Computed values

MgHfIr2 (space group P4/mmm), (110) surface, 6.8 Å film / SCAN+rVV10 (remark: doubtful: it includes the strain energy of another functional's geometry) / surface energy per unit area 2.57 J m⁻²
Ga2Al3PSb4 (space group C2) / DFT-HSE06 / volume 27.2 Å3/atom